Compound; Space group; System; Functional; Remark; Electron affinity [eV]
orthorhombic SnGe2(100) slab; Imma, #74; 8.4 Å thick hydrogen-passivated film; r²SCAN; -; 3.58
rhombohedral Cd4HgS2Se3(11-20) slab; R3m, #160; 6.4 Å thick; HSE12; -; 3.85
monoclinic Cr2Ag2SbS6(010) slab; C2/m, #12; 10.7 Å thick; TM; -; 4.44
SrSn2Se3; -; film with its surfaces parallel to the (010) planes, film thickness ~11 Å, plane indexed on the ordered lattice, Te replacing the outermost Se atoms; optB88-vdW; -; 3.93
rhombohedral Sn2HfSiO6; R3, #146; 2D slab, layer number N = 1; optB88-vdW; -; 1.77
orthorhombic HgZn4S3Se2(100) slab; Imm2, #44; 7.9 Å thick; HISS+SOC; -; 3.75
ScAlTa2O8; Cmmm; (010) surface, 10.1 Å film; HSEsol; -; 4.43
monoclinic LaBS3(100) slab; P2_1/m, #11; 10.0 Å thick; LAK; -; 3.79
orthorhombic ordered Cd0.5Zn0.5O(010) slab; Pna2_1, #33; 3.4 Å thick; HSE; -; 3.82
Ga3AlN4; R3m; (11-20) surface, 6.3 Å film; HSE; -; 3.42
trigonal In2GaNSb2(11-20) slab; P3m1, #156; 4.1 Å thick; HSE; doubtful: this k-mesh is coarse for a metal; 3.43
orthorhombic BaLaNO(100) slab; Pca2_1, #29; 11.1 Å thick; GGA-PBEsol; -; 1.27
Ba3In2Bi4; -; film with its surfaces parallel to the (010) planes, film thickness ~7 Å, plane indexed on the ordered lattice, Al replacing the outermost In atoms; HSE12s; -; 2.92
monoclinic K2HgSeTe(100) slab; P2_1/m, #11; 15.9 Å thick; r2SCAN+D3(BJ)-ATM; -; 2.75
tetragonal Ga2GeS(110) slab; I-42d, #122; 15.8 Å thick; OFR2; -; 3.89
magnesium tin nitride (MgSnN2); -; film with its surfaces parallel to the (100) planes, ~9 Å slab cut parallel to {10-10} of the hexagonal parent structure, with Pb occupying the outermost Sn sites; HSE; -; 4.60